Computed values

Calculations on In4BN2As3 (space group Cm) with PBEsol yield a volume of 20 Å³/atom.
With LDA, we obtain for a neutral In vacancy in In4GaNAs4 (space group I-4) (30-atom cell, from the pure elements) (remark: doubtful: it includes the strain energy of another functional's geometry) a formation energy of 4.0 eV.
With HSE06, we obtain for the (100) face of intermetallic Mg2ZrRh (space group I4/mmm) (4.3 Å film) a calculated band gap of 0.0 eV.
With HSE06, we obtain for the (010) face of barium vanadium oxide (BaV2O6) (space group P2_1/c) (7.9 Å film) a calculated smallest direct gap of 4.001 eV.
Calculations on neutral V(Ge) in Pd2Ni3GeSi3 (space group Amm2) (36-atom cell) with r²SCAN yield a mean outward shift of the defect site's first shell of neighbours of 0.007 Å and a largest shift of a host atom of 0.372 Å.
Calculations on scandium bismuth selenide (Sc6BiSe3) (space group P2_1/m) with PBEsol yield a volume of 22 Å³/atom.
With r²SCAN, we obtain for Pb(P) in sodium indium phosphide (NaInP) (space group C2/m) (1 in 12) a substitution energy of 1.5 eV.
With r²SCAN, we obtain for As(Te) in Mg2Cd2Se3Te (space group R3m) (1 in 4) (remark: doubtful: the moment doesn't fit the electron count, so bands are partly filled on this k-mesh) a net spin moment of the cell of 0.556 μB and a largest spin moment on one atom of 0.174 μB.
Calculations on Ni substituting for Pd in Ca3PdAg2 (space group P4/mmm) (1 in 4) with r²SCAN yield a density of states within about 0.4 eV of the Fermi level of 0.564 states/eV per atom.
With PET-MAD-S 1.6 (machine-learned potential), we obtain for the (001) face of iridium indium selenide (Ir4InSe8) (space group F-43m) (10.6 Å film) a surface energy of 0.4 J/m2.
With r²SCAN, we obtain for intermetallic Ag3Au5Sn8 (space group C2/m) a density of states within about 0.4 eV of the Fermi level of 0.335 states/eV per atom and an energy of mixing from AuSn and AgSn in the P63/mmc structure of -10.23 meV/atom.
Calculations on the (100) face of double perovskite Sr2CuOsO6 (5.3 Å film) with r²SCAN yield a mean distance to the nearest neighbour of 1.902 Å, a distance between the film's outermost nuclei of 5.784 Å and a shortest distance between two atoms of 1.723 Å.
With SevenNet-0 (machine-learned potential), we obtain for the (110) face of scandium nickel antimonide (ScNi2Sb) (space group Fm-3m) (4.4 Å film) a surface energy of 0.7 J/m2.
With rVV10, we obtain for W(Ti) in ordered Zr0.5Ti0.5Se2 (space group P2/m) (1 in 4) a density of states within about 0.4 eV of the Fermi level of 0.432 states/eV per atom.
With PBEsol, we obtain for ordered ZrSi1.25Ge0.75 (space group Cm) a longitudinal speed of sound in a polycrystal of 6.546 km/s, a transverse speed of sound in a polycrystal of 3.976 km/s and an elastic Debye temperature of 510.3 K.
Calculations on the (010) face of intermetallic Ti2W (space group P2_1/m) (8.9 Å film) with HSE06 yield a density of states within about 0.2 eV of the Fermi level of 0.752 states/eV per atom.
With HSE12s, we obtain for a slab model of the (0001) surface of intermetallic CrAl3 (about 9 Å thick, with Zn for the outermost Al) a calculated band gap of 0.0 eV.
With PBEsol, we obtain for neutral Mn(Sc) in scandium manganese iron boride (ScMnFeB2) (space group I-4m2) (25-atom cell) a mean outward shift of the defect site's first shell of neighbours of -0.021 Å and a largest shift of a host atom of 0.030 Å.
Calculations on neutral V(Sc) in intermetallic ScFeZn4 (space group F-43m) (24-atom cell) with PBEsol yield a mean outward shift of the defect site's first shell of neighbours of -0.033 Å and a largest shift of a host atom of 0.039 Å.
Calculations on Co(Hf) in B1 HfN (1 in 16) with r²SCAN (remark: doubtful: a missing or small moment may come from starting with too little spin, or none) yield a density of states within about 0.4 eV of the Fermi level of 0.429 states/eV per atom.
With PBEsol, we obtain for the (100) face of strontium iridium copper oxide (Sr2IrCuO6) (space group I4/m) (5.3 Å film) (remark: not the ground state) a largest spin moment on one atom of 0.000 μB.
Calculations on the (110) face of intermetallic HfPd2In (space group P4/mmm) (4.7 Å film) with HSE06 (remark: doubtful: it includes the strain energy of another functional's geometry) yield a surface energy of 1.2 J/m2.
Calculations on Ta(W) in WMoS2Se2 (space group Pmn2_1) (1 in 4) with MACE-MPA-0 (machine-learned potential) (remark: doubtful: it includes the strain energy of another functional's geometry) yield a substitution energy of -0.6 eV.
Calculations on a sheet of ZrSnSe4 (space group Cmc21) (3 layers) with HSE06+D3(BJ) yield a calculated band gap of 1.2 eV.